1. Au₃GaSbBi (space group P2₁/m, no. 11): r2SCAN meta-GGA (remark: doubtful: it includes the strain energy of another functional's geometry) enthalpy of formation 0.0 eV atom⁻¹
2. UFe₂P₂ (space group P4/nmm, no. 129): optB86b-vdW density of states N(E) averaged over approximately EF ± 0.2 eV 0.939 states/eV per atom, degree of spin polarisation around EF 44.13 %, largest local spin magnetic moment μ_spin 0.381 μB
3. MgPb₂ZnTe₄ (space group Pmm2, no. 25): vdW-DF3-opt2 enthalpy of formation -0.3 eV atom⁻¹
4. Pt₅Al₆ (space group Immm, no. 71): r2SCAN+rVV10 density of states N(E) averaged over approximately EF ± 0.4 eV 0.294 states/eV per atom